When Al on the Sc site at the Σ5 (210)[001] symmetric tilt grain boundary of L1_2 Al$_{3}$Sc (0.89 solute atoms/nm²) is calculated with DFT-PBEsol (remark: not checked against measurements), the segregation energy at the most favorable site relative to the corresponding bulk Al$_{3}$Sc site, negative if segregating is -0.37 eV.